First-principles data

Task: estimate the HSE06 result for a C_O-Mg_Hf pair in ferroelectric orthorhombic HfO2 (charge +1, spin 1/2, on the O site with 3 Hf at a mean 2.10 Å, about C1 symmetry, nucleus: Hf with 7 O at 2.10 to 2.29 Å, 2.99 Å from the atom with the most spin) (remark: the electron may be partly the host's own).
Answer: spin density integrated over the atom's Voronoi cell 0.011 electrons, integrated s spin density inside the atomic PAW sphere 0.001 electrons, p contribution to the site's PAW-sphere spin magnetisation 0.001 electrons and d-orbital spin population in the atom's PAW sphere 0.009 electrons